With PBEsol, we obtain for ilmenite CoMnO₃ a mean density of states in a window of roughly ±0.2 eV centred on EF of 0.577 states/eV per atom and a largest local spin magnetic moment μ_spin of 2.535 μB.